We ran r2SCAN on MoPt₂ [Immm] ((100) plane strained biaxially by +0.8%) and found that its density of states within about 0.2 eV of the Fermi level is 0.608 states/eV per atom, its mean Fermi velocity is 5.331 10⁵ m/s, its energy relative to the unstrained cell is 3.351 meV/atom and its mean in-plane stress, positive in tension is 4.407 GPa.

We ran HSE12s on CSi₂Ge₂ [Cm] and found that its density of states within about 0.2 eV of the Fermi level is 0.026 states/eV per atom.